{"compound": "Ti₂Cu₂Zn", "space_group": "No. 65", "method": "DFT-r2SCAN", "absorption of a small sphere in water (400 to 700 nm) [μm²/μm³]": 16, "absorption of a small sphere in water (700 to 1350 nm) [μm²/μm³]": 4.7}
{"compound": "TaPd₅", "space_group": "No. 65", "method": "DFT-r2SCAN", "absorption of a small sphere in water (400 to 700 nm) [μm²/μm³]": 8.8, "absorption of a small sphere in water (700 to 1350 nm) [μm²/μm³]": 3.1}
{"compound": "BaIr₂Ge₂", "space_group": "No. 139", "method": "DFT-r2SCAN", "absorption of a small sphere in water (400 to 700 nm) [μm²/μm³]": 17, "absorption of a small sphere in water (700 to 1350 nm) [μm²/μm³]": 5.3}
{"compound": "Tl₂O₃", "space_group": "No. 206", "method": "DFT-r2SCAN", "absorption of a small sphere in water (400 to 700 nm) [μm²/μm³]": 8.4, "absorption of a small sphere in water (700 to 1350 nm) [μm²/μm³]": 3.2}
{"compound": "NiPS", "space_group": "No. 31", "method": "DFT-r2SCAN", "absorption of a small sphere in water (400 to 700 nm) [μm²/μm³]": 12, "absorption of a small sphere in water (700 to 1350 nm) [μm²/μm³]": 8.3}
{"compound": "BaRhPdSb₂", "space_group": "No. 129", "method": "DFT-r2SCAN", "absorption of a small sphere in water (400 to 700 nm) [μm²/μm³]": 29, "absorption of a small sphere in water (700 to 1350 nm) [μm²/μm³]": 7.5}
{"compound": "Ti₅WRu₆", "space_group": "No. 71", "method": "DFT-r2SCAN", "absorption of a small sphere in water (400 to 700 nm) [μm²/μm³]": 6.3, "absorption of a small sphere in water (700 to 1350 nm) [μm²/μm³]": 3.7}
{"compound": "Te₂Se", "space_group": "No. 164", "method": "r²SCAN+rVV10", "absorption of a small sphere in water (400 to 700 nm) [μm²/μm³]": 2.5, "absorption of a small sphere in water (700 to 1350 nm) [μm²/μm³]": 0.54}
{"compound": "Cu₅Zn", "space_group": "No. 38", "method": "DFT-r2SCAN", "absorption of a small sphere in water (400 to 700 nm) [μm²/μm³]": 22, "absorption of a small sphere in water (700 to 1350 nm) [μm²/μm³]": 2.3}
{"compound": "Nb₂V₂Mo₃", "space_group": "No. 12", "method": "DFT-r2SCAN", "absorption of a small sphere in water (400 to 700 nm) [μm²/μm³]": 11, "absorption of a small sphere in water (700 to 1350 nm) [μm²/μm³]": 3.5}
{"compound": "Ta₄Nb₅W", "space_group": "No. 123", "method": "DFT-r2SCAN", "absorption of a small sphere in water (400 to 700 nm) [μm²/μm³]": 14, "absorption of a small sphere in water (700 to 1350 nm) [μm²/μm³]": 5.2}
{"compound": "Y₃Ni₄Zn₂", "space_group": "No. 12", "method": "DFT-r2SCAN", "absorption of a small sphere in water (400 to 700 nm) [μm²/μm³]": 18, "absorption of a small sphere in water (700 to 1350 nm) [μm²/μm³]": 5.5}
{"compound": "ZrZnIn", "space_group": "P63/mmc", "method": "DFT-r2SCAN", "absorption of a small sphere in water (400 to 700 nm) [μm²/μm³]": 12, "absorption of a small sphere in water (700 to 1350 nm) [μm²/μm³]": 5.2}
{"compound": "Y₄MgAu₅", "space_group": "No. 123", "method": "DFT-r2SCAN", "absorption of a small sphere in water (400 to 700 nm) [μm²/μm³]": 32, "absorption of a small sphere in water (700 to 1350 nm) [μm²/μm³]": 5.1}
{"compound": "Co₂RhAl₈", "space_group": "No. 71", "method": "DFT-r2SCAN", "absorption of a small sphere in water (400 to 700 nm) [μm²/μm³]": 11, "absorption of a small sphere in water (700 to 1350 nm) [μm²/μm³]": 6.3}
{"compound": "Y₂ScPt₉", "space_group": "No. 123", "method": "DFT-r2SCAN", "absorption of a small sphere in water (400 to 700 nm) [μm²/μm³]": 7.9, "absorption of a small sphere in water (700 to 1350 nm) [μm²/μm³]": 5.0}
{"compound": "MgTiNiRh", "space_group": "No. 216", "method": "DFT-r2SCAN", "absorption of a small sphere in water (400 to 700 nm) [μm²/μm³]": 12, "absorption of a small sphere in water (700 to 1350 nm) [μm²/μm³]": 6.8}
{"compound": "ScNi₂IrB", "space_group": "No. 123", "method": "DFT-r2SCAN", "absorption of a small sphere in water (400 to 700 nm) [μm²/μm³]": 14, "absorption of a small sphere in water (700 to 1350 nm) [μm²/μm³]": 5.5}
{"compound": "Pd₂Pt₃Zn₂", "space_group": "No. 12", "method": "DFT-r2SCAN", "absorption of a small sphere in water (400 to 700 nm) [μm²/μm³]": 17, "absorption of a small sphere in water (700 to 1350 nm) [μm²/μm³]": 3.3}
{"compound": "CaRhBi₂", "space_group": "No. 63", "method": "r²SCAN+rVV10", "absorption of a small sphere in water (400 to 700 nm) [μm²/μm³]": 15, "absorption of a small sphere in water (700 to 1350 nm) [μm²/μm³]": 6.7}
{"compound": "CaPd₇Sb₂", "space_group": "No. 139", "method": "DFT-r2SCAN", "absorption of a small sphere in water (400 to 700 nm) [μm²/μm³]": 18, "absorption of a small sphere in water (700 to 1350 nm) [μm²/μm³]": 6.0}
{"compound": "La₂Cu₇In₃", "space_group": "No. 10", "method": "DFT-r2SCAN", "absorption of a small sphere in water (400 to 700 nm) [μm²/μm³]": 23, "absorption of a small sphere in water (700 to 1350 nm) [μm²/μm³]": 5.3}
{"compound": "perovskite NdNiO₃", "space_group": "No. 62", "method": "r²SCAN+U", "absorption of a small sphere in water (400 to 700 nm) [μm²/μm³]": 17, "absorption of a small sphere in water (700 to 1350 nm) [μm²/μm³]": 16}
{"compound": "PdSbTe4", "space_group": "P2/m", "method": "r²SCAN+rVV10", "absorption of a small sphere in water (400 to 700 nm) [μm²/μm³]": 17, "absorption of a small sphere in water (700 to 1350 nm) [μm²/μm³]": 2.5}
{"compound": "eta-carbide Nb₄Ni₂C", "method": "DFT-r2SCAN", "absorption of a small sphere in water (400 to 700 nm) [μm²/μm³]": 11, "absorption of a small sphere in water (700 to 1350 nm) [μm²/μm³]": 4.0}
{"compound": "MgSc₂NbN₄", "space_group": "No. 10", "method": "DFT-r2SCAN", "absorption of a small sphere in water (400 to 700 nm) [μm²/μm³]": 7.7, "absorption of a small sphere in water (700 to 1350 nm) [μm²/μm³]": 22}
{"compound": "Hf₃Cu", "space_group": "No. 223", "method": "DFT-r2SCAN", "absorption of a small sphere in water (400 to 700 nm) [μm²/μm³]": 15, "absorption of a small sphere in water (700 to 1350 nm) [μm²/μm³]": 3.8}
{"compound": "Rh3IrGe4", "space_group": "Pm", "method": "DFT-r2SCAN", "absorption of a small sphere in water (400 to 700 nm) [μm²/μm³]": 11, "absorption of a small sphere in water (700 to 1350 nm) [μm²/μm³]": 5.3}
{"compound": "TiRhP", "space_group": "No. 62", "method": "DFT-r2SCAN", "absorption of a small sphere in water (400 to 700 nm) [μm²/μm³]": 12, "absorption of a small sphere in water (700 to 1350 nm) [μm²/μm³]": 3.1}
{"compound": "AgPSe", "space_group": "No. 62", "method": "DFT-r2SCAN", "absorption of a small sphere in water (400 to 700 nm) [μm²/μm³]": 7.2, "absorption of a small sphere in water (700 to 1350 nm) [μm²/μm³]": 1.9}
{"compound": "MnCoRuGa", "space_group": "No. 216", "method": "DFT-r2SCAN", "absorption of a small sphere in water (400 to 700 nm) [μm²/μm³]": 9.2, "absorption of a small sphere in water (700 to 1350 nm) [μm²/μm³]": 4.2}
{"compound": "Pt₄AuZn₁₀", "space_group": "No. 166", "method": "DFT-r2SCAN", "absorption of a small sphere in water (400 to 700 nm) [μm²/μm³]": 18, "absorption of a small sphere in water (700 to 1350 nm) [μm²/μm³]": 2.9}